Simulation summary

- MgLaPt (P4/nmm): rVV10 density of electronic states g(E) within roughly 0.2 eV on either side of the Fermi level 0.711 states/eV per atom
- Nb₃Se₂Te₄ (P3m1), at 2 gigapascals: rev-vdW-DF2 density of electronic states g(E) within roughly 0.2 eV on either side of the Fermi level 1.009 states/eV per atom
- InCuSe₂ (R3̄m): optPBE-vdW density of electronic states g(E) within roughly 0.2 eV on either side of the Fermi level 0.136 states/eV per atom, elastic stiffness c11 53.48 GPa, elastic stiffness c12 24.18 GPa, elastic stiffness c13 33.17 GPa, elastic stiffness c33 155.7 GPa, elastic stiffness c44 1.28 GPa
- AlB2-type ScZn₂: DFT (r2SCAN) density of electronic states g(E) within roughly 0.2 eV on either side of the Fermi level 0.594 states/eV per atom, mean Fermi velocity ⟨v_F⟩ 5.313 10⁵ m/s, free-carrier plasma energy averaged over all directions 5.689 eV, basal-plane Drude plasma energy ħω_p 4.897 eV, bare c-axis plasma frequency ω_p,c 7.009 eV, ρ_0λ averaged over transport directions 9.858 10⁻¹⁶ Ω m²
- MgAg₂In (Fm3̄m): DFT (r2SCAN) density of electronic states g(E) within roughly 0.2 eV on either side of the Fermi level 0.199 states/eV per atom, mean Fermi velocity ⟨v_F⟩ 14.62 10⁵ m/s, free-carrier plasma energy averaged over all directions 7.718 eV, ρ_0λ averaged over transport directions 12.07 10⁻¹⁶ Ω m²
- SrGaSi (P6̄m2): OFR2 density of electronic states g(E) within roughly 0.2 eV on either side of the Fermi level 0.349 states/eV per atom, mean Fermi velocity ⟨v_F⟩ 6.284 10⁵ m/s
- RuPt₃Ni₂ (P3m1), in the RuCo₃Ni₂ lattice: vdW-DF-cx density of electronic states g(E) within roughly 0.2 eV on either side of the Fermi level 1.352 states/eV per atom, spin polarisation of the electronic states near the Fermi level -34.23 %, maximum local spin moment 0.555 μB
- TbZnSn₂ (P4/nmm): DFT (PBEsol) density of electronic states g(E) within roughly 0.2 eV on either side of the Fermi level 1.949 states/eV per atom, spin polarisation of the electronic states near the Fermi level -77.38 %, maximum local spin moment 5.881 μB